Simulation summary

r²SCAN predicts that dicobalt germanide (Co2Ge) (P63/mmc, hexagonal) (P = 6 GPa) has a volume of 11 Å³ per atom.

rev-vdW-DF2 gives Si2CGe (P-6m2, hexagonal) (P = 4 GPa) a volume of 15 Å³ per atom.

WC gives In2Cu2Se3S (C2, monoclinic) (-0.8% strain applied along the [010] axis) a volume of 24 Å³ per atom.

PBEsol+D3(BJ) predicts that ZnCdAsBr (R3m, rhombohedral) has a volume of 27 Å³ per atom.

GGA-PBEsol gives AuHf (Pm-3m, cubic) a volume of 19 Å³ per atom.

r2SCAN+D3(BJ) predicts that In4TeSe2S (P3m1) has a volume of 30 Å³ per atom.

GGA-PBE gives Ge2CSe6 (C222, orthorhombic) a volume of 31 Å³ per atom.

r2SCAN+rVV10 predicts that MgSnS2 (P4/nmm) has a volume of 26 Å³ per atom.